With DD-PBE0 on HSE06 geometries, we obtain for Os on the Ti site in tetragonal SrTiO3 (space group I4/mcm, No. 140) (charge +1, spin 3/2, about C1 symmetry, nucleus: Os with 6 O at 1.93 to 1.96 Å, part of the defect and with the most spin) (remark: transition-metal guests' couplings missed their lab check; much of the isotropic part may be the PAW potential's error; the PAW potential made test molecules' isotropic parts too large; some of the distortion may be the host's own; the orbital term is left out, and may be large; the isotropic part lacks core polarization) an isotropic hyperfine parameter a of ¹⁸⁹Os of -314 MHz.